When a free pair of neutral gallium and krypton atoms (lowest unrestricted SCF solution located) is calculated with scalar-relativistic r2SCAN, the S² expectation value at an internuclear distance of 0.6 Å is 3.77, the S² expectation value at an internuclear distance of 0.7 Å is 0.78, the S² expectation value at an internuclear distance of 0.8 Å is 0.77, the S² expectation value at an internuclear distance of 0.9 Å is 0.76, the S² expectation value at an internuclear distance of 1 Å is 0.76 and the S² expectation value at an internuclear distance of 1.1 Å is 0.76. We ran scalar-relativistic r2SCAN on a free pair of neutral silver and lanthanum atoms (lowest unrestricted SCF solution located) and found that its S² expectation value at an internuclear distance of 0.35 Å is 2.01, its S² expectation value at an internuclear distance of 0.4 Å is 2.01, its S² expectation value at an internuclear distance of 0.45 Å is 2.01, its S² expectation value at an internuclear distance of 0.5 Å is 2.01, its S² expectation value at an internuclear distance of 0.6 Å is 3.02 and its S² expectation value at an internuclear distance of 0.7 Å is 0.00. When a free pair of neutral technetium and gold atoms (lowest unrestricted SCF solution located) is calculated with scalar-relativistic r2SCAN, the S² expectation value at an internuclear distance of 0.9 Å is 2.03, the S² expectation value at an internuclear distance of 1 Å is 2.02, the S² expectation value at an internuclear distance of 1.1 Å is 2.02, the S² expectation value at an internuclear distance of 1.2 Å is 2.01, the S² expectation value at an internuclear distance of 1.3 Å is 2.01 and the S² expectation value at an internuclear distance of 1.4 Å is 2.01. We ran scalar-relativistic r2SCAN on a free pair of neutral nitrogen and magnesium atoms (lowest unrestricted SCF solution located) and found that its S² expectation value at an internuclear distance of 0.7 Å is 0.75, its S² expectation value at an internuclear distance of 0.8 Å is 0.75, its S² expectation value at an internuclear distance of 0.9 Å is 0.75, its S² expectation value at an internuclear distance of 1 Å is 0.75, its S² expectation value at an internuclear distance of 1.1 Å is 0.75 and its S² expectation value at an internuclear distance of 1.2 Å is 0.75. When an isolated pair of neutral Na and In atoms (lowest electronic state found, spin-unrestricted) is calculated with scalar-relativistic r2SCAN, the S² expectation value at an internuclear distance of 1.1 Å is 2.03, the S² expectation value at an internuclear distance of 1.2 Å is 2.02, the S² expectation value at an internuclear distance of 1.3 Å is 2.02, the S² expectation value at an internuclear distance of 1.4 Å is 2.02, the S² expectation value at an internuclear distance of 1.5 Å is 2.01 and the S² expectation value at an internuclear distance of 1.6 Å is 2.01. We ran scalar-relativistic r2SCAN on a free pair of neutral argon and niobium atoms (lowest unrestricted SCF solution located) and found that its S² expectation value at an internuclear distance of 0.25 Å is 3.82, its S² expectation value at an internuclear distance of 0.3 Å is 3.76, its S² expectation value at an internuclear distance of 0.35 Å is 3.75, its S² expectation value at an internuclear distance of 0.4 Å is 0.78, its S² expectation value at an internuclear distance of 0.45 Å is 0.78 and its S² expectation value at an internuclear distance of 0.5 Å is 3.75. We ran scalar-relativistic r2SCAN on a free pair of neutral sulfur and cadmium atoms (lowest unrestricted SCF solution located) and found that its S² expectation value at an internuclear distance of 0.25 Å is 0.00, its S² expectation value at an internuclear distance of 0.3 Å is 2.02, its S² expectation value at an internuclear distance of 0.35 Å is 2.01, its S² expectation value at an internuclear distance of 0.4 Å is 2.01, its S² expectation value at an internuclear distance of 0.45 Å is 0.00 and its S² expectation value at an internuclear distance of 0.5 Å is 0.00. We ran scalar-relativistic r2SCAN on an isolated pair of neutral Mg and Y atoms (lowest electronic state found, spin-unrestricted) and found that its S² expectation value at an internuclear distance of 1.8 Å is 1.83, its S² expectation value at an internuclear distance of 2 Å is 1.85, its S² expectation value at an internuclear distance of 2.2 Å is 1.86, its S² expectation value at an internuclear distance of 2.4 Å is 3.76, its S² expectation value at an internuclear distance of 2.6 Å is 3.76 and its S² expectation value at an internuclear distance of 2.8 Å is 3.76. When an isolated pair of neutral Pd and I atoms (lowest electronic state found, spin-unrestricted) is calculated with scalar-relativistic r2SCAN, the S² expectation value at an internuclear distance of 1.4 Å is 0.75, the S² expectation value at an internuclear distance of 1.5 Å is 0.75, the S² expectation value at an internuclear distance of 1.6 Å is 0.75, the S² expectation value at an internuclear distance of 1.8 Å is 0.76, the S² expectation value at an internuclear distance of 2 Å is 0.76 and the S² expectation value at an internuclear distance of 2.2 Å is 0.76. We ran scalar-relativistic r2SCAN on a free pair of neutral krypton and tin atoms (lowest unrestricted SCF solution located) and found that its S² expectation value at an internuclear distance of 0.3 Å is 2.02, its S² expectation value at an internuclear distance of 0.35 Å is 2.02, its S² expectation value at an internuclear distance of 0.4 Å is 2.00, its S² expectation value at an internuclear distance of 0.45 Å is 6.01, its S² expectation value at an internuclear distance of 0.5 Å is 6.00 and its S² expectation value at an internuclear distance of 0.6 Å is 6.01. When a free pair of neutral gallium and platinum atoms (lowest unrestricted SCF solution located) is calculated with scalar-relativistic r2SCAN, the S² expectation value at an internuclear distance of 0.8 Å is 0.76, the S² expectation value at an internuclear distance of 0.9 Å is 0.76, the S² expectation value at an internuclear distance of 1 Å is 0.76, the S² expectation value at an internuclear distance of 1.1 Å is 0.75, the S² expectation value at an internuclear distance of 1.2 Å is 0.76 and the S² expectation value at an internuclear distance of 1.3 Å is 0.76. When an isolated pair of neutral Au and Hg atoms (lowest electronic state found, spin-unrestricted) is calculated with scalar-relativistic r2SCAN, the S² expectation value at an internuclear distance of 1 Å is 0.76, the S² expectation value at an internuclear distance of 1.1 Å is 3.76, the S² expectation value at an internuclear distance of 1.2 Å is 1.31, the S² expectation value at an internuclear distance of 1.3 Å is 0.76, the S² expectation value at an internuclear distance of 1.4 Å is 0.76 and the S² expectation value at an internuclear distance of 1.5 Å is 0.76.